rev-vdW-DF2 predicts that an ordered monolayer of the carboxylic acid C9H18O2 (R-COOH → RCOO* + ½ H2, R = octyl) on pristine Ti(0001) (4.49 molecules/nm², 1 per cell) (remark: this kind of calculation missed its lab check; r2SCAN+rVV10's magnetism here may be an artefact; a carboxylate has bent over, and binds through its carbon too; without spin, though the layer may be magnetic) has a coating thickness t (highest atom of the surface before coating to highest atom of the monolayer, H ignored) of 9.8 Å.

rev-vdW-DF2 predicts that an ordered monolayer of the carboxylic acid C13H10O2 (R-COOH → RCOO* + H*, R = biphenyl-4-yl, H* on a surface anion) on unmodified ZrO2(-111) in the monoclinic phase (2.25 molecules/nm², 1 per cell) (remark: this kind of calculation missed its lab check) has a coating thickness t (highest atom of the surface before coating to highest atom of the monolayer, H ignored) of 6.2 Å.

rev-vdW-DF2 predicts that an ordered monolayer of the amine C10H6F17N (R-NH2 → RNH2*, R = 1H,1H,2H,2H-perfluorodecyl) on bare Ag(111) (2.78 molecules per nm², 1 per cell) (remark: this kind of calculation missed its lab check) has a coating thickness t (highest atom of the surface before coating to highest atom of the monolayer, H ignored) of 11.5 Å.

rev-vdW-DF2 gives an ordered monolayer of the phosphonic acid C11H25O3P (R-PO(OH)2 → RPO3H* + ½ H2, R = undecyl) on bare NiAl(110) surface (3.46 molecules/nm², 2 per cell) (remark: this kind of calculation missed its lab check) a coating thickness t (highest atom of the surface before coating to highest atom of the monolayer, H ignored) of 12.8 Å.

rev-vdW-DF2 predicts that an ordered monolayer of the phosphonic acid C11H26NO3P (R-PO(OH)2 → RPO3H* + ½ H2, R = 11-aminoundecyl) on bare Au(111) (4.58 molecules per nm², 1 per cell) (remark: this kind of calculation missed its lab check; without the herringbone reconstruction) has a coating thickness t (highest atom of the surface before coating to highest atom of the monolayer, H ignored) of 15.2 Å.

rev-vdW-DF2 gives an ordered monolayer of the carboxylic acid C9H18O2 (R-COOH → RCOO* + H*, R = octyl, H* on a surface anion) on bare tetragonal SrTiO3(001), SrO-ended (3.3 molecules per nm², 1 per cell) (remark: this kind of calculation missed its lab check) a coating thickness t (highest atom of the surface before coating to highest atom of the monolayer, H ignored) of 8.0 Å.

rev-vdW-DF2 predicts that an ordered monolayer of the amine C18H39N (R-NH2 → RNH2*, R = octadecyl) on bare WC(0001), ending in W (5.47 molecules/nm², 2 per cell) (remark: this kind of calculation missed its lab check) has a coating thickness t (highest atom of the surface before coating to highest atom of the monolayer, H ignored) of 24.5 Å.

rev-vdW-DF2 gives an ordered monolayer of the carboxylic acid C5H10O2 (R-COOH → RCOO* + ½ H2, R = butyl) on pristine Cu(110) (4.46 molecules/nm², 2 per cell) (remark: this kind of calculation missed its lab check) a coating thickness t (highest atom of the surface before coating to highest atom of the monolayer, H ignored) of 6.7 Å.

rev-vdW-DF2 predicts that an ordered monolayer of the thiol C7H8S (R-SH → RS* + ½ H2, R = benzyl) on pristine Al(111) (3.63 molecules/nm², 1 per cell) (remark: this kind of calculation missed its lab check) has a coating thickness t (highest atom of the surface before coating to highest atom of the monolayer, H ignored) of 6.4 Å.

rev-vdW-DF2 gives an ordered monolayer of the silanetriol C12H28O3Si (O-H* + R-Si(OH)3 → O-Si(OH)2R* + H2O, R = dodecyl) on hydroxylated rutile SnO2(110), with 4.7 terminal OH and 4.7 bridging OH per nm² (4.66 molecules/nm², 2 per cell) (remark: this kind of calculation missed its lab check; sensitive to the slab's thickness; the silanes aren't cross-linked; includes a rearrangement of the surface) a coating thickness t (highest atom of the surface before coating to highest atom of the monolayer, H ignored) of 15.0 Å.

rev-vdW-DF2 gives an ordered monolayer of the thiol C10H5F17S (R-SH → RS* + H*, R = 1H,1H,2H,2H-perfluorodecyl, H* on a surface anion) on pristine (1-102) face of the α polymorph of Al2O3 (3.08 molecules/nm², 3 per cell) (remark: this kind of calculation missed its lab check) a coating thickness t (highest atom of the surface before coating to highest atom of the monolayer, H ignored) of 12.8 Å.